compound & symmetry & system & method & remark & result \\
\hline
β-trisilicon tetranitride & No. 176 & point defect Ge$_{\mathrm{N}}$, N site, CN = 3 (Si), d$_{avg}$ = 1.74 Å, M = 1 μB (q = -2), 0 μB (q = -3) & HISS & it has rearranged away from the named sites; one charge is never the lowest (negative U); such values missed their lab check & structural relaxation energy of the q = -2 state from the atomic positions of the q = -3 state 1.83 eV; S$_{HR}$ in charge state -2, from the geometry of charge state -3 33; effective mode energy in charge state -2, one-dimensional -2/-3 configuration coordinate 52 meV; structural relaxation energy of the q = -3 state from the atomic positions of the q = -2 state 1.61 eV; S$_{HR}$ in charge state -3, from the geometry of charge state -2 24; effective mode energy in charge state -3, one-dimensional -2/-3 configuration coordinate 62 meV \\
the aqueous cleavage of the Si-N bond of Si(OH)3-NH2 (a cluster model of silicon nitride) by F⁻ & - & 1 further explicit water, etchant at 1 mol/L, associative path & PBE0-D3(BJ)/SMD//B3LYP-D4 & this method missed its lab check; with so few waters the separated reactants lie too high, so the etchant seems too reactive & free energy of the pre-reaction complex with respect to the isolated reactants at 25 °C -13.1 kJ/mol; Gibbs free energy of the first transition state (Si-F bond formation) relative to the separated reactants at 25 °C 14.6 kJ/mol; Gibbs free energy of the first intermediate (adduct) relative to the separated reactants at 25 °C -0.9 kJ/mol; ΔG(separated reactants → TS2) at 25 °C (H transfer) 11.5 kJ/mol; Gibbs energy ΔG of the 2nd intermediate (addition complex) relative to the infinitely separated reactants at 25 °C 7.5 kJ/mol; ΔG(INT3, adduct) vs. separated reactants at 25 °C 0.1 kJ/mol \\
W on Mo's site beside a vacancy of Se in free-standing monolayer 2H-MoSe2 & - & - & dielectric-dependent range-separated hybrid r2SCAN & such values missed their lab check & (0/1-) defect level above the top of the valence band 1.76 eV; (0/1-) defect level below the bottom of the conduction band 0.68 eV; Fermi-level position of the 0/-1 charge-state transition, with the vacuum level as zero -4.23 eV \\
HfZrO4 & Pc & C on O's site next to C on O's site, polar orthorhombic phase, Hf and Zr in alternate (001) planes, charge +2, on the O site with 2 Hf at 2.04 to 2.13 Å and 1 Zr at 2.17 Å and the O site with 2 Hf at 2.04 to 2.14 Å and 1 Zr at 2.17 Å & r2SCAN & leaves out electrons in basins with no nucleus & Bader charge of one O atom 2.8 Å from the defect center -1.35 e; Bader charge of one O atom 3.0 Å from the defect center -1.34 e; Bader charge of one Zr atom 3.0 Å from the defect center 2.65 e; Bader charge of one O atom 3.4 Å from the defect center -1.33 e; Bader charge of one Zr atom 3.5 Å from the defect center 2.69 e; Bader charge of one O atom 3.5 Å from the defect center -1.33 e \\
dissociation of adsorbed cyclo[CH(CH$_2$CH$_3$)CH$_2$CH$_2$CH$_2$CH$_2$] into cyclo[C(CH$_2$CH$_3$)CH$_2$CH$_2$CH$_2$CH$_2$]* and H* on Ir(111) & - & - & optB88-vdW//rev-vdW-DF2 & not checked against measurements & ΔE$_{rxn}$ (species adsorbed separately) 0.21 eV \\
(OH + H)/Si(100)-(2×1) (one pair per dimer, all OH on one side of the row) & - & O atom (in CH2O2; bonded to H and C) of reacted HCOOH (inserted into a surface Si-Si bond), adsorption density 0.85 nm⁻² & HSE06 ΔSCF on r2SCAN+rVV10 geometries & other products may be lower & binding energy E$_b$ of the oxygen 1s level with respect to the vacuum level of the surface without adsorbates (calibrated to one measured line) 537.45 eV \\
Al3Ti & I4/mmm & (001) surface, outer planes as cut: Al2/AlTi/Al2/AlTi at depths of 0.0/2.2/4.3/6.5 Å, axes: 3.8 × 3.8 × 8.6 Å & rev-vdW-DF2 & not checked against measurements & work function Φ 4.38 eV \\
Mg substituting for Sc at the Σ5 (210)[001] symmetric tilt grain boundary in L12 Al3Sc & - & 0.89 solute atoms per nm² & RPBE & not checked against measurements & segregation energy at the most favourable site relative to the corresponding bulk Al$_3$Sc site, negative if bound -0.46 eV \\